Computed values

DFT-PBEsol predicts that SrCaO4 (space group C2/m) has an isotropic shear modulus μ (Hill approximation) of 34.00 GPa, a polycrystalline Young's modulus (Hill) of 89.43 GPa, a Hill-averaged Poisson ratio of 0.315, a polycrystalline longitudinal sound velocity of 5.686 km s⁻¹ and a transverse acoustic velocity vT in polycrystalline form of 2.955 km s⁻¹. MACE-MPA-0 (machine-learned potential) predicts that Cd5SnS5Se (space group P3m1) has an isotropic shear modulus μ (Hill approximation) of 26.28 GPa, a polycrystalline Young's modulus (Hill) of 69.55 GPa, a c11 of 97.00 GPa, a c12 of 48.71 GPa, a c13 of 49.19 GPa and a c33 of 102.0 GPa.